DFT results

SrNbIr (space group P4/nmm) was studied in HSE06, where its DOS within ~0.2 eV of E_F equals 0.598 states/eV per atom.

The (001) face of UB2C (space group Pmma) (12.2 Å thin film) was studied in rVV10+SOC, where its DOS within ~0.2 eV of E_F equals 1.449 states/eV per atom.

Within vdW-DF2, a (100) film of AuCu2In4 (about 11 Å thick (on the ordered crystal's own axes)) (remark: doubtful) is found to have a DOS within ~0.2 eV of E_F of 0.439 states/eV per atom.

2H-vanadium(IV) selenide was studied in rVV10, where its DOS within ~0.2 eV of E_F equals 0.399 states/eV per atom, its DOS spin polarization near E_F equals -57.61 %, its largest on-site spin moment equals 0.923 μB, its magnetocrystalline anisotropy energy (MAE, easy axis positive) equals -0.138 meV/atom, its MCA energy density (+ easy axis, − easy plane) equals -1.054 MJ/m³ and its M_orb for the most magnetic atomic species equals -0.001 μB.